First-principles data

Task: estimate the HSE06 result for interstitial silicon (Si$_\text{i}$) in 3C-SiC (3C polytype, charge +1, spin 1/2, about Cs symmetry, nucleus: C with 4 Si at 1.89 to 1.91 Å, 2.68 Å from the atom with the most spin, mean of 2 alike) (remark: this charge is never the stable one; the state is in doubt).
Answer: ¹³C Fermi contact term a 20.2 MHz, anisotropic ¹³C HFC A$_{aniso}$ (A∥ = A$_{iso}$ + 2A_aniso) 3.61 MHz, spin density integrated over the atom's Voronoi cell 0.042 electrons, atomic s spin population ρ$_{s}$ (PAW sphere) 0.003 electrons and p-orbital spin population in the atom's PAW sphere 0.016 electrons

Q: What does HSE06 give for chlorine at a substitutional site (Cl$_\text{C}$) in cubic diamond (C) (charge 0, spin 3/2, about C2v symmetry, nucleus: C with 4 C at 1.52 to 1.55 Å, 4.58 Å from the atom with the most spin, mean of 2 alike) (remark: the ground state is unsure)?
A: The ¹³C Fermi contact term a is 10.8 MHz, the anisotropic ¹³C HFC A$_{aniso}$ (A∥ = A$_{iso}$ + 2A_aniso) is 0.91 MHz, the spin density integrated over the atom's Voronoi cell is 0.025 electrons, the atomic s spin population ρ$_{s}$ (PAW sphere) is 0.004 electrons and the p-orbital spin population in the atom's PAW sphere is 0.011 electrons.

Q: What does DD-PBE0 on HSE06 geometries give for interstitial C in zinc-blende GaAs (space group F-43m) (charge +1, spin 1/2, about C2v symmetry, nucleus: C with 1 Ga at 1.90 Å and 2 As at 1.92 Å, part of the defect and with the most spin)?
A: The ¹³C Fermi contact term a is 81.1 MHz, the anisotropic ¹³C HFC A$_{aniso}$ (A∥ = A$_{iso}$ + 2A_aniso) is 56.8 MHz and the spin density integrated over the atom's Voronoi cell is 0.632 electrons.

Q: What does HSE06 give for carbon at a substitutional site paired with a carbon interstitial (C$_\text{Si}$–C$_\text{i}$) in Si (charge 0, spin 1, about D2d symmetry, nucleus: C with 1 C at 1.42 Å and 2 Si at 1.90 Å, part of the defect and with the most spin, mean of 2 alike)?
A: The ¹³C Fermi contact term a is 22.9 MHz, the anisotropic ¹³C HFC A$_{aniso}$ (A∥ = A$_{iso}$ + 2A_aniso) is 26.6 MHz, the spin density integrated over the atom's Voronoi cell is 0.623 electrons, the atomic s spin population ρ$_{s}$ (PAW sphere) is 0.017 electrons and the p-orbital spin population in the atom's PAW sphere is 0.304 electrons.

Q: What does r²SCAN on HSE06 geometries give for C on N's site next to interstitial H in beta-Si3N4 (space group P63/m) (charge -1, spin 1/2, on the N site with 3 Si at a mean 1.74 Å, about Cs symmetry, nucleus: C with 1 H at 1.11 Å and 3 Si at 1.82 Å, part of the defect, 3.66 Å from the atom with the most spin) (remark: this charge is never the stable one; in a test radical the isotropic part was over 25% off the all-electron value)?
A: The ¹³C Fermi contact term a is 0.82 MHz and the anisotropic ¹³C HFC A$_{aniso}$ (A∥ = A$_{iso}$ + 2A_aniso) is 0.45 MHz.

Q: What does r²SCAN on HSE06 geometries give for C on Si's site next to interstitial Cu in α-quartz SiO2 (space group P3221) (charge +2, spin 1/2, about C1 symmetry, nucleus: C with 3 O at 1.27 to 1.30 Å, part of the defect, 3.39 Å from the atom with the most spin) (remark: in a test radical the isotropic part was over 25% off the all-electron value)?
A: The ¹³C Fermi contact term a is -0.05 MHz and the anisotropic ¹³C HFC A$_{aniso}$ (A∥ = A$_{iso}$ + 2A_aniso) is 0.48 MHz.

Task: estimate the HSE06 result for a carbon-for-oxygen substitution paired with an oxygen vacancy (C$_\text{O}$–V$_\text{O}$) in beta-Ga$_{2}$O$_{3}$ (charge +1, spin 1/2, on the O site with 3 Ga at a mean 1.91 Å and the O site with 4 Ga at a mean 2.01 Å, about Cs symmetry, nucleus: C with 3 Ga at 1.91 to 1.94 Å, part of the defect and with the most spin) (remark: this charge is never the stable one).
Answer: ¹³C Fermi contact term a 115 MHz, anisotropic ¹³C HFC A$_{aniso}$ (A∥ = A$_{iso}$ + 2A_aniso) 68.8 MHz, spin density integrated over the atom's Voronoi cell 0.831 electrons, atomic s spin population ρ$_{s}$ (PAW sphere) 0.030 electrons and p-orbital spin population in the atom's PAW sphere 0.395 electrons